DFT results

* Zr₃P₄ (zirconium phosphide) (I-43d, #220): SevenNet-l3i5 (machine-learned potential) ΔHf -1.1 eV per atom
* CsLi3Ta4S12 (Im-3): DFT (PBEsol) cell volume per atom 19 Å^3/atom
* Na₂LiAg₃C₆ (sodium lithium silver carbide) (R32, #155): PET-OMat-S+D3(BJ) (machine-learned potential) cell volume per atom 19 Å^3/atom
* MnFe₃Co₃Ni intermetallic (P4mm, #99): r2SCAN meta-GGA electronic density of states near the Fermi level (within about 0.2 eV) 0.496 states/eV per atom, near-EF spin polarization -47.18 %, largest single-site spin moment (m_max) 3.546 μ_B
* NbPtTe₄ (niobium platinum telluride) (P2/m, #10): rev-vdW-DF2 density ρ 8.221 g/cm³, mean nearest-neighbour (NN) spacing 2.746 Å, unit-cell parameter a 5.942 Å, b-axis lattice constant 3.869 Å, unit-cell edge length c 7.016 Å, lattice parameter β (conventional cell) 90.82 degrees
* Hg₂ZnTe₃ (mercury zinc telluride) (I4/mmm, #139): MACE-MPA-0 (machine-learned potential) wavenumber of the lowest-lying optical phonon at the Brillouin zone centre (negative if imaginary) -61.11 cm^-1
* L12 Pt₃Ge: HSE06 hybrid DFT ΔHf -0.4 eV per atom
* Ga2Al4P3Sb3 (P-4m2), -2.4% biaxial strain in the (001) plane: HSE06 hybrid DFT perpendicular strain ε⊥ along the (001) normal 2.142 %
* Nb₂TiVO₈ (niobium titanium vanadium oxide) (Cmmm, #65): HISS net magnetization 0.2 μ_B/atom
* TiV2NbO8 (P2/m), at 2.5 GPa: HSE06 hybrid DFT largest single-site spin moment (m_max) 1.489 μ_B
* ScGa intermetallic (Pnma, #62): DFT-LDA electronic density of states near the Fermi level (within about 0.2 eV) 0.846 states/eV per atom
* As₂S₂Se (R3m, #160): LAK calculated lowest direct bandgap 1.117 eV
* Fe₅Ni₄Si₃ (iron nickel silicide) (Imm2, #44), 83% unlike-species pairs, Imm2 ordering: DFT (PBEsol) cell volume per atom 10 Å^3/atom
* Hf₂Zr₂C₃O (R-3m, #166): r2SCAN meta-GGA electronic density of states near the Fermi level (within about 0.2 eV) 0.292 states/eV per atom
* C₇H₃F₂Sb (P2₁/m, #11): MACE-MPA-0+D3(BJ) (machine-learned potential) (remark: doubtful: it relaxed to a cell whose proportions differ from the given one's by over 8%) cell volume per atom 13 Å^3/atom
* CaGa₂Te₄ (calcium gallium telluride) (Cccm, #66): AM05 calculated energy gap 0.3 eV
* Cu₂ZnSiS₂Se₂ (Fmm2, #42), P = 4 GPa: r2SCAN meta-GGA directionally averaged hole effective mass (harmonic mean) 0.471 mₑ
* Ti4AuC2As (P-6m2): r2SCAN meta-GGA unit-cell parameter a 3.137 Å, unit-cell edge length c 12.78 Å, density ρ 7.435 g/cm³, mean nearest-neighbour (NN) spacing 2.291 Å
* Cs3KRb2O6 (Imm2), -1.2% biaxial strain in the (001) plane: r2SCAN meta-GGA directionally averaged hole effective mass (harmonic mean) 2.006 mₑ, total energy per atom referenced to zero strain 1.444 meV atom⁻¹, average of the two in-plane principal stresses (tension taken as positive) -0.653 GPa
* SrPtO₃ (strontium platinum oxide) (P6₃22, #182): evGW0@r2SCAN calculated energy gap 4.6 eV
* HfIrCu (Cmcm): SevenNet-0 (machine-learned potential) B0 160 GPa
* La₄Au₃Pb intermetallic (Pmm2, #25): HSE06 hybrid DFT (remark: without LO-TO splitting) maximum zone-center phonon frequency (no LO-TO splitting) 134 cm^-1
* Sn₂Pt₃S₅Se₅ (P3m1, #156), P = 8 GPa: r2SCAN+D3(BJ) cell volume per atom 19 Å^3/atom
* Ca₂WSeO₈ (P2/c, #13), [100] axis strained by +2.25%, remaining dimensions unchanged: r2SCAN+rVV10 calculated energy gap 4.6 eV